Computed values

With DFT-PBE, we obtain for WO3 (Pm-3m) (+2% biaxial strain in the (001) plane) a mass density of 6.583 g/cm^3, a mean distance to the closest neighbouring atom of 1.934 Å, a minimum first-shell distance around W of 1.912 Å, a d_max from W to its first coordination shell of 1.955 Å and a lattice strain perpendicular to the (001) planes of -0.275 %. In experiments on unstrained WO3 (P21/c), the density is 7.16 g/cm³ (crystalline, approximate).